First-principles data

Calculations on an ordered monolayer of the silanetriol C6H7F9O3Si (O-H* + R-Si(OH)3 → O-Si(OH)2R* + H2O, R = 1H,1H,2H,2H-perfluorohexyl) on 4H-SiC(0001), with one OH on each top Si atom (3.49 molecules per nm², 2 per cell) with rev-vdW-DF2 (remark: this kind of calculation missed its lab check; on the hexagonally stacked one of this polytype's two terraces; such tilts were far too large; the silanes aren't cross-linked) yield a tail tilt ⟨θ⟩ from the surface normal of 26.5 degrees.

Calculations on a Ga atom (bonded to 4 O; 3.80 Å from the defect) at an O vacancy holding two H (charge +2; as one H on metal and a hydroxyl; the missing O was bonded to 3 Ga; nearest metals Ga at 1.9 Å, Ga at 2.0 Å, Ga at 2.1 Å, Zn at 3.0 Å and Ga at 3.1 Å) in amorphous gallium zinc oxide with an atomic Ga:Zn ratio of 5:1 with r2SCAN (remark: not checked against measurements; a learned potential made the glass; without the cell's charged background, about 0.2 eV higher per unit of positive charge; with the core hole its sign may differ) yield an initial-state contribution to the Ga 1s binding energy shift from the average over Ga atoms in the defect-free film of 0.02 eV and an initial-state Ga 1s core-level shift (CLS) from the same atom's binding energy in the pristine structure of 0.01 eV.

With r2SCAN+rVV10, we obtain for the band of the Hf-Cl stretch of Cl bonded to Hf (one mode per cell) at the reacting site before the step O-HfCl2(OH)* + H2O → O-HfCl(OH)2* + HCl (earlier: HfCl4 binds at O-H and loses Cl as HCl, then H2O replaces the grafted group's Cl with OH, releasing HCl) on α-cristobalite SiO2(101) with 4.9 single silanols per nm² (1.6 nm² cell) (remark: not checked against measurements; less sure, as it couples to atoms that were held) an IR intensity per cell with the field normal to the surface of 39 km/mol.

Calculations on the reaction TiCpCl3* → Ti(cyclo[CCHCHCHCH])Cl3* + H* on Al-terminated Al3Ti(110) precovered with 8.6 Cl per nm² (A = 1.4 nm²) with r2SCAN+rVV10//rev-vdW-DF2 (remark: the same calculation in rev-vdW-DF2 missed its lab check on clean surfaces' barriers; the surface itself rearranges; the layer rearranges into a higher form than its reference, and a lower one may exist; may include a further rebuilding of the surface; the layer is metastable; it binds differently on the clean surface) yield a difference in gas-referenced transition-state energy between the covered and clean surfaces (covered − clean) of 1.63 eV.